DFT results

Zn₃Mg₂Se₂Te₃ [R3m, rhombohedral] by r2SCAN → hole effective mass (harmonic mean over directions) 0.348 m_e
Ni₃PtGeSi₃ [Pm, monoclinic], shear strain of +4.5% between the [010] and [100] directions by LDA → DOS near EF (about ±0.2 eV) 0.299 states/eV per atom, energy difference ΔE with respect to the unstrained lattice 9.340 meV/atom, τ_shear 5.203 GPa
InAlSc₄N₆ [C2/m, monoclinic], uniaxially strained by +1% along [010], zero transverse strain by PBEsol → theoretical lowest direct bandgap 1.557 eV
SrGa2 [P6/mmm] by revPBE → E_f -0.56 eV per atom
WCrN₂ [P-6m2, hexagonal] by SCAN (remark: not the ground state) → net magnetic moment μ 0.46 μB/atom
WO3 [P4/nmm], -3% biaxial strain in the (001) plane by PBEsol → ⟨σ∥⟩ (tension positive) -13.11 GPa
PdRuMn₆ [P-6m2, hexagonal] by SCAN (remark: doubtful: it includes the strain energy of another functional's geometry) → E_f 0.31 eV per atom
Mn₂Cr₂C [P4/mmm, tetragonal] by LDA → DOS near EF (about ±0.2 eV) 1.134 states/eV per atom